Simulation summary

Formula  Space group  System  Method  Calculated E$_{gap}$ [eV]
Mg$_{8}$Cu$_{2}$AlZn  P422  +0.5% uniaxial strain along [001]  HSE06 hybrid DFT  0.0
K$_{3}$RbGe$_{2}$As$_{4}$  Cm  +2% uniaxial strain along [100]  DD-r2SCANH  2.0
Ti$_{3}$SSe$_{5}$  P3m1  -  r2SCAN+D3(BJ)  0.0
KTl$_{2}$TaO$_{4}$  Cm  -1% biaxial strain in the (001) plane  HSE06 hybrid DFT  3.8
AlPd$_{2}$  I4/mmm  -  HISS  0.0
LuMoO$_{4}$I  C2/m  -  HSE06 hybrid DFT  1.7
MgPb$_{4}$S$_{4}$Se  C2/m  -  LC-ωPBE+SOC  4.4
GeSi$_{5}$C$_{2}$  R3m  -  HSE12s  0.0